First-principles data

With HSE, we obtain for Se-doped Er3Si5(0001)/Si(111) interface (Se on Si site) (1.3·10¹⁴ at./cm²) (remark: this method puts another site lower; a lone dopant may differ; an idealized interface; the same calculation in r2SCAN failed its lab check) an E(Si site, interior of Si) − E(main interface site) of 1.86 eV, a relative energy (Si site in the 3rd Si atomic layer vs. main interface site) of 1.73 eV, an energy change on moving the impurity from the main interface site to the Si site in the second atomic layer of Er3Si5 of -0.06 eV and a ΔE (substituting for Si in bulk Er3Si5, relative to the main interface site) of -0.81 eV. Calculations on F_i at the Ge/Si(111) heterointerface (1.95·10¹⁴ at./cm²) with HSE (remark: another sort of site lies lower) yield an energy difference, interstitial in the Si interior minus principal interface site of -0.11 eV, a ΔE (main interface site → interfacial interstitial site) of -0.07 eV, an E(Ge site, 1st atomic layer of Ge) − E(main interface site) of -0.26 eV and an energy difference, interstitial in the Ge interior minus principal interface site of 0.04 eV. With r²SCAN, we obtain for arsenic impurity on the Si site at a graded Si(001)/SiO2 interface (1.69·10¹⁴ at./cm²) (remark: a nearly equal site gives another shift; energies inside the oxide are probably several eV too high; an idealized interface; this method failed its lab check) an E(Si site, interior of Si) − E(main interface site) of 0.01 eV, an energy at the substitutional site in the sixth Si atomic layer relative to the main interface site of 0.06 eV, a relative energy (Si site in the 3rd Si atomic layer vs. main interface site) of 0.09 eV, an E(Si site, 2nd atomic layer of Si) − E(main interface site) of 0.00 eV, an E(Si site, 1st atomic layer of Si) − E(main interface site) of 1.71 eV and a ΔE (substituting for Si in bulk SiO2, relative to the main interface site) of 6.47 eV. With HSE, we obtain for C substituting for Si at the type-B CoSi2(111)/Si(111) interface (1.95·10¹⁴ at./cm²) (remark: another sort of site lies lower; a nearly equal site gives another shift; the contact is strongly strained; a lone dopant may differ; an idealized interface; the same calculation in r2SCAN failed its lab check) an E(Si site, interior of Si) − E(main interface site) of -0.03 eV, a relative energy (Si site in the 3rd Si atomic layer vs. main interface site) of 0.00 eV, an E(Si site, 2nd atomic layer of Si) − E(main interface site) of 0.08 eV and a ΔE (substituting for Si in bulk CoSi2, relative to the main interface site) of 1.61 eV. With r²SCAN, we obtain for Al-doped TiSi(001)/Si(111) interface (Al on Si site) (1.95·10¹⁴ at./cm²) (remark: a nearly equal site gives another shift; the contact is strongly strained; an idealized interface; this method failed its lab check) an E(Si site, interior of Si) − E(main interface site) of 0.94 eV, an energy at the substitutional site in the sixth Si atomic layer relative to the main interface site of 0.86 eV, a relative energy (Si site in the 3rd Si atomic layer vs. main interface site) of 0.49 eV, an E(Si site, 2nd atomic layer of Si) − E(main interface site) of 0.00 eV, an E(Si site, 1st atomic layer of Si) − E(main interface site) of 0.23 eV and an energy change on moving the impurity from the main interface site to the Si site in the second atomic layer of TiSi of 0.10 eV. With r²SCAN, we obtain for N in place of Si at the interface of C49-TiSi2(131) on Si(111) (1.3×10¹⁴ per cm²) (remark: another sort of site lies lower; a nearly equal site gives another shift; an idealized interface; this method failed its lab check) a substitutional site energy on the Si site at the interface, relative to the main interface site of 0.00 eV, a relative energy of the impurity substituting for Si in the first C49-TiSi2 atomic layer, referenced to the main interface site of 0.13 eV, an E_bulk − E_interface for a substitutional dopant on the Si site of C49-TiSi2, with E_interface taken at the main interface site of 1.48 eV and an interstitial site energy inside C49-TiSi2, referenced to the main interface site of 1.29 eV. Calculations on the hydrogen interstitial at the interface between Al0.25Ga0.75N and the GaN(0001) substrate (2.85·10¹⁴ at./cm²) with r²SCAN yield a ΔE (interstitial in GaN interior minus main interface site) of 0.00 eV, a ΔE (main interface site → interfacial interstitial site) of 0.00 eV and a ΔE (interstitial in Al0.25Ga0.75N interior minus main interface site) of -0.02 eV. With r²SCAN, we obtain for NiGe(001)/Ge(001) interface with In substituted for Ge (1.03·10¹⁴ at./cm²) (remark: the contact is strongly strained; an idealized interface; this method failed its lab check) a ΔE (substituting for Ge in bulk NiGe, relative to the main interface site) of 0.54 eV. With HSE, we obtain for Se-doped PdGe(001)/Ge(111) interface (Se on Ge site) (1.2·10¹⁴ at./cm²) (remark: an idealized interface; the same calculation in r2SCAN failed its lab check) an E(Ge site, interior of Ge) − E(main interface site) of 2.43 eV, a relative energy (Ge site in the 3rd Ge atomic layer vs. main interface site) of 1.36 eV, a total energy with the impurity replacing Ge in the first atomic layer of PdGe minus that with it at the main interface site of 0.00 eV and a ΔE (substituting for Ge in bulk PdGe, relative to the main interface site) of 1.48 eV. With r²SCAN, we obtain for MoSi2(110)/Si(001) interface with Ni substituted for Mo (1.12·10¹⁴ at./cm²) (remark: another sort of site lies lower; an idealized interface; this method failed its lab check) an energy difference, interstitial in the Si interior minus principal interface site of 0.93 eV, a ΔE (main interface site → interfacial interstitial site) of -0.75 eV, an energy change on moving the impurity from the main interface site to the Mo site in the second atomic layer of MoSi2 of 0.00 eV and a ΔE (substituting for Mo in bulk MoSi2, relative to the main interface site) of 1.21 eV. With HSE, we obtain for interstitial O at the C54-TiSi2(010)/Si(001) interface (1.35·10¹⁴ at./cm²) (remark: the contact is strongly strained; an idealized interface; the same calculation in r2SCAN failed its lab check) an energy difference, interstitial in the Si interior minus principal interface site of 0.61 eV, a ΔE (main interface site → interfacial interstitial site) of -0.04 eV and an interstitial site energy in the bulk-like region of C54-TiSi2 with respect to the main interface site of 1.95 eV. Calculations on N in place of Ge at the interface of NiGe(010) on Ge(001) (1.55×10¹⁴ per cm²) with HSE (remark: another sort of site lies lower; an idealized interface; the same calculation in r2SCAN failed its lab check) yield an E(Ge site, interior of Ge) − E(main interface site) of 1.82 eV, a relative energy (Ge site in the 3rd Ge atomic layer vs. main interface site) of 1.39 eV, a total energy with the impurity replacing Ge in the first atomic layer of NiGe minus that with it at the main interface site of 0.00 eV and a ΔE (substituting for Ge in bulk NiGe, relative to the main interface site) of 2.47 eV. Calculations on N in place of Ge or Si at the interface of Si0.75Ge0.25 on Si(110) (1.19×10¹⁴ per cm²) with HSE (remark: another sort of site lies lower; the alloy is an ordered stand-in) yield an E(Si site, interior of Si) − E(main interface site) of 0.18 eV, a total energy with the impurity replacing Ge in the first atomic layer of Si0.75Ge0.25 minus that with it at the main interface site of 0.00 eV, a ΔE (main interface site → interfacial interstitial site) of -0.31 eV, an energy change on moving the impurity from the main interface site to the Ge site in the second atomic layer of Si0.75Ge0.25 of 0.00 eV and a ΔE (substituting for Ge in bulk Si0.75Ge0.25, relative to the main interface site) of -0.04 eV. With r²SCAN, we obtain for the Al0.5Ga0.5As/GaAs(001) heterojunction with an interfacial O_As defect (1.56·10¹⁴ at./cm²) a ΔE (substituting for As in bulk GaAs, relative to the main interface site) of 1.10 eV, an energy change on moving the impurity from the main interface site to the As site in the 7th atomic layer of GaAs of 1.10 eV, an energy relative to the main interface site (As site, third atomic layer of GaAs) of 1.12 eV, a total energy with the impurity replacing As in the first atomic layer of GaAs minus that with it at the main interface site of 0.58 eV, an energy change on moving the impurity from the main interface site to the As site in the second atomic layer of Al0.5Ga0.5As of 0.00 eV and a ΔE (substituting for As in bulk Al0.5Ga0.5As, relative to the main interface site) of 0.01 eV. With r²SCAN, we obtain for Sb substituting for Ge or Si at the C49-TiSi2(010)/Si0.5Ge0.5(001) interface (1.62·10¹⁴ at./cm²) (remark: a lone dopant may differ; an idealized interface; this method failed its lab check) a ΔE (substituting for Si in bulk Si0.5Ge0.5, relative to the main interface site) of 1.30 eV, a ΔE (substituting for Ge in bulk Si0.5Ge0.5, relative to the main interface site) of 1.26 eV, an energy change on moving the dopant from the main interface site to the Si site in the sixth atomic layer on the Si0.5Ge0.5 side of 1.10 eV, an energy relative to the main interface site (Si site, third atomic layer of Si0.5Ge0.5) of 0.72 eV, a total energy with the impurity replacing Si in the first atomic layer of Si0.5Ge0.5 minus that with it at the main interface site of 0.22 eV and a relative energy of the impurity substituting for Si in the first C49-TiSi2 atomic layer, referenced to the main interface site of 0.00 eV. With HSE, we obtain for Zr in place of Ti at the interface of C49-TiSi2(010) on Si0.5Ge0.5(001) (1.62×10¹⁴ per cm²) (remark: an idealized interface; the same calculation in r2SCAN failed its lab check) a ΔE(X_Ti, layer 2 of C49-TiSi2), referenced to the main interface site of 0.00 eV and an E_bulk − E_interface for a substitutional dopant on the Ti site of C49-TiSi2, with E_interface taken at the main interface site of 0.38 eV.